Simulation summary

Within GGA-PBEsol, MnRuNiGa (F-43m) is found to have a unit cell dimension a of 5.846 Å, a mass per unit volume of 9.457 g/cm3, a mean distance to the closest neighbouring atom of 2.531 Å and an average nearest-neighbor distance around Ru (CN = 8) of 2.531 Å.

Within r²SCAN, a sheet of Ti2MoS6 is found to have a unit cell dimension a of 5.721 Å, a mean distance to the closest neighbouring atom of 2.409 Å, a separation of the outermost nuclei along the surface normal of 3.014 Å and an average nearest-neighbor distance around Ti (CN = 6) of 2.447 Å.

A Ga-on-Ge substitution (site 1 of 2) in ordered Sn0.5Ge0.5O2 (Pmmm) (1 in every 8 substituted) was studied in r²SCAN, where its unit cell dimension a equals 3.053 Å, its b-axis lattice constant equals 6.508 Å, its lattice parameter c equals 6.541 Å, its mean dopant-site bond length (CN = 6) equals 2.013 Å and its volumetric strain based on volume per atom equals 0.649 %.

Within r²SCAN, In4GaAs3Sb2 (Cm) is found to have a unit cell dimension a of 7.603 Å, a b-axis lattice constant of 4.389 Å and a lattice parameter c of 18.17 Å.

Within r²SCAN, HfO (P-62m) is found to have a unit cell dimension a of 5.209 Å, a lattice parameter c of 3.176 Å, a mass per unit volume of 12.98 g/cm3, a mean distance to the closest neighbouring atom of 2.161 Å and an average nearest-neighbor distance around Hf (CN = 3) of 2.200 Å.

Within r²SCAN, a Ti-on-Cr substitution in Zr2CrZn (P4/mmm) (1 in every 8 substituted) (remark: doubtful) is found to have a unit cell dimension a of 3.293 Å, a lattice parameter c of 6.880 Å and a volumetric strain based on volume per atom of 5.278 %.

Within r²SCAN, CoPt5 (Amm2) is found to have a unit cell dimension a of 4.610 Å, a b-axis lattice constant of 2.736 Å and a lattice parameter c of 14.20 Å.

A P-on-Si substitution in copper metasilicate (Pmma) (x_P = 12.5%) was studied in r2SCAN+D3(BJ) (remark: not the ground state), where its unit cell dimension a equals 8.692 Å, its b-axis lattice constant equals 2.829 Å, its lattice parameter c equals 4.595 Å, its mean dopant-site bond length (CN = 4) equals 1.548 Å and its volumetric strain based on volume per atom equals 0.789 %.

Within r²SCAN, a Na-on-Li substitution in layered LiRhO2 (R-3m) (1 in every 13 substituted) is found to have a unit cell dimension a of 3.048 Å, a lattice parameter c of 14.20 Å, a mean dopant-site bond length (CN = 6) of 2.242 Å and a volumetric strain based on volume per atom of 1.298 %.

Within r²SCAN, In2Al2BAs5 (R3m) is found to have a unit cell dimension a of 4.025 Å and a lattice parameter c of 49.84 Å.

Within r²SCAN, Ni substituting for Zn in Mg2LaZn3 (P6/mmm) (1 in 18) is found to have a unit cell dimension a of 5.611 Å, a lattice parameter c of 4.448 Å, a mean dopant-site bond length (CN = 8) of 2.658 Å and a volumetric strain based on volume per atom of -0.823 %.

Within HSE06+D3, CdPSe2S (C2/m) is found to have a unit cell dimension a of 6.360 Å, a b-axis lattice constant of 11.27 Å, a lattice parameter c of 7.091 Å, a mass per unit volume of 4.527 g/cm3, a mean distance to the closest neighbouring atom of 2.231 Å and a cell angle beta (conventional cell) of 105.7 °.

Within r²SCAN, a Ni-on-Cu substitution in HfCu4Al (F-43m) (1 in every 16 substituted) is found to have a unit cell dimension a of 6.869 Å, a mean dopant-site bond length (CN = 6) of 2.436 Å and a volumetric strain based on volume per atom of -0.523 %.

A Zn-on-Co substitution in Mn6FeCo (P4/mmm) (1 in every 4 substituted) was studied in GGA-PBEsol (remark: doubtful), where its unit cell dimension a equals 4.941 Å, its lattice parameter c equals 3.463 Å, its mean dopant-site bond length (CN = 12) equals 2.513 Å and its volumetric strain based on volume per atom equals 1.083 %.

TiTa2 (I4/mmm) was studied in r²SCAN, where its unit cell dimension a equals 3.320 Å, its lattice parameter c equals 9.655 Å, its mass per unit volume equals 12.78 g/cm3, its mean distance to the closest neighbouring atom equals 2.825 Å and its minimum interatomic distance equals 2.802 Å.

A P-on-Se substitution (next to 2 Ge, 3 Li and 1 Zr) in Li2GeZrSe4 (P2/m) (x_P = 12.5%) was studied in r²SCAN, where its unit cell dimension a equals 6.705 Å, its b-axis lattice constant equals 3.835 Å, its lattice parameter c equals 6.788 Å, its mean dopant-site bond length (CN = 6) equals 2.703 Å and its volumetric strain based on volume per atom equals -2.248 %.

Within r²SCAN, a C-on-N substitution in ordered Sc1.5In0.5N (P63/mmc) (1 in every 12 substituted) is found to have a unit cell dimension a of 3.244 Å, a lattice parameter c of 20.11 Å, a mean dopant-site bond length (CN = 6) of 2.259 Å and a volumetric strain based on volume per atom of 0.906 %.

A Ge-on-O substitution (next to 4 Ca) in calcium pyrotantalate (Fd-3m) (1 in every 28 substituted) was studied in HSE, where its unit cell dimension a equals 10.56 Å, its mean dopant-site bond length (CN = 4) equals 2.650 Å and its volumetric strain based on volume per atom equals 3.846 %.

Cd6S5Se (P2/m) was studied in r²SCAN, where its unit cell dimension a equals 6.729 Å, its b-axis lattice constant equals 3.885 Å and its lattice parameter c equals 9.515 Å.

BaCdBiF (P4/nmm) was studied in HSE, where its unit cell dimension a equals 4.675 Å, its lattice parameter c equals 9.931 Å, its mass per unit volume equals 7.310 g/cm3, its mean distance to the closest neighbouring atom equals 2.853 Å and its minimum interatomic distance equals 2.701 Å.

Within rVV10, Mo2V2Se7Te (Cm) is found to have a unit cell dimension a of 26.99 Å, a b-axis lattice constant of 3.395 Å and a lattice parameter c of 5.880 Å.

Within GGA-PBEsol, NbCo3Ni3Al (Amm2) is found to have a unit cell dimension a of 4.095 Å, a b-axis lattice constant of 5.040 Å and a lattice parameter c of 8.813 Å.

Within r²SCAN, a Sb-on-Si substitution (3-fold site) in La2CuSi2 (C2/m) (1 in every 12 substituted) is found to have a unit cell dimension a of 11.28 Å, a b-axis lattice constant of 4.302 Å, a lattice parameter c of 10.91 Å, a mean dopant-site bond length (CN = 3) of 2.598 Å and a volumetric strain based on volume per atom of 1.658 %.

Within r²SCAN, a Hg-on-Zn substitution in ordered Zn0.25Cd0.75Se (P-43m) (1 in every 4 substituted) is found to have a unit cell dimension a of 6.054 Å, a mean dopant-site bond length (CN = 4) of 2.681 Å and a volumetric strain based on volume per atom of 1.612 %.

Within GGA-PBEsol, an Al-on-Ge substitution in EuHgGeSe4 (Ama2) (1 in every 4 substituted) is found to have a unit cell dimension a of 10.54 Å, a b-axis lattice constant of 10.41 Å, a lattice parameter c of 6.621 Å, a mean dopant-site bond length (CN = 4) of 2.398 Å and a volumetric strain based on volume per atom of -0.579 %.

Within r²SCAN, a Ca-on-Ba substitution in BaPdNiZn (R3m) (1 in every 8 substituted) is found to have a unit cell dimension a of 4.331 Å, a lattice parameter c of 16.20 Å, a mean dopant-site bond length (CN = 14) of 3.431 Å and a volumetric strain based on volume per atom of -1.624 %.

A Re-on-Mn substitution in Y2MnNi4P3 (P-4m2) (1 in every 4 substituted) was studied in r²SCAN, where its unit cell dimension a equals 3.856 Å, its lattice parameter c equals 9.680 Å, its mean dopant-site bond length (CN = 4) equals 2.334 Å and its volumetric strain based on volume per atom equals 0.229 %.

TaMo3SSe7 (P3m1) was studied in r2SCAN+D3(BJ), where its unit cell dimension a equals 3.325 Å and its lattice parameter c equals 25.70 Å.

Within r²SCAN, Rh6SnSb (Fm-3m) is found to have a unit cell dimension a of 7.850 Å.

Within r2SCAN+rVV10, SiBi4Te7 (P-3m1) is found to have a unit cell dimension a of 4.333 Å and a lattice parameter c of 24.45 Å.

A Ge-on-B substitution (next to 3 N) in B5N4As (Imm2) (1 in every 25 substituted) was studied in GGA-PBEsol, where its unit cell dimension a equals 2.734 Å, its b-axis lattice constant equals 14.14 Å, its lattice parameter c equals 3.816 Å, its mean dopant-site bond length (CN = 3) equals 1.836 Å and its volumetric strain based on volume per atom equals 3.085 %.

Within r²SCAN, Ti2TaB6 (P-31m) is found to have a unit cell dimension a of 5.281 Å and a lattice parameter c of 3.247 Å.